Calculated properties

ZrTaSi2 (P4/mmm)
functional: GGA-PBEsol
E_f: -0.40 eV atom⁻¹